DFT results

| Crystal | Symmetry | Case | Theory | Calculated min. direct gap [eV] | experiment |
|---|---|---|---|---|---|
| CsK3Au2P2 | Pm | - | r2SCAN | 1.088 | - |
| F8Sn2Zr | C2/m, No. 12 | biaxial ε_∥ = -1.2%, (001) plane | rVV10 | 3.791 | - |
| CsBeAs | P-6m2 | - | GW (G0W0@PBE) | 1.816 | - |
| Cu2O | Pn-3m, No. 224 | biaxial ε_∥ = +3%, (111) plane | RS-DDH | 1.503 | unstrained Cu2O (Pn-3m): band gap 2.17 eV (300 K, direct) |
| Cd2Hg3Se5 | R3m, No. 160 | keeping the Hg3Zn2Se5 lattice | r2SCANh | 0.429 | - |
| CuGaSSe | I2_12_12_1, No. 24 | - | TASK | 1.433 | CuGaSSe (I-42d): optical gap 1.92 eV (absorption) |
| AlAsSeSn | P3m1, No. 156 | - | optB88-vdW | 0.434 | - |
| Mg2Sn4S5Se | Pmm2 | on the lattice of Mg2Pb4S5Se | HSE06 | 1.069 | - |